Computed values

Mn diffusion along the Σ13 (510)[001] symmetric tilt grain boundary in fcc Cu by GGA-PBEsol (remark: the same calculation in r2SCAN missed its lab check) → Mn_Cu–V_Cu pair migration barrier along [001] 1.15 eV, Mn_Cu–V_Cu pair migration barrier along [1-50] 1.66 eV, Mn interstitial(cy) migration barrier along [001] 0.72 eV, Mn interstitial(cy) migration barrier along [1-50] 2.03 eV
Mn diffusion along the coincidence interface of Cu(111) with Al-terminated wurtzite AlN(0001), matched at 13:9 surface cells, rotated by 13.9°, AlN strained by -2.2% and -2.2% by RPBE (remark: the same calculation in r2SCAN missed its lab check; an idealized interface) → Mn_Cu–V_Cu pair migration barrier along [-101] 0.69 eV, Mn_Cu–V_Cu pair migration barrier along [1-21] 0.69 eV